DFT results

BaInGa (space group P4/nmm) was studied in r2SCAN, where its field gradient Vzz (Ba) equals 1.23 ×10²¹ V/m², its field gradient's asymmetry (Ba) equals 0.00, its quadrupole coupling size (Ba) equals 7.04 MHz, its highest NQR line (Ba) equals 3.52 MHz, its field gradient Vzz (In) equals -9.74 ×10²¹ V/m² and its field gradient's asymmetry (In) equals 0.00.
Within r2SCAN+rVV10, LaCmPo6 (space group No. 38) is found to have a sizes of spin moments (with spin-orbit coupling, Cm) of 6.79 μB.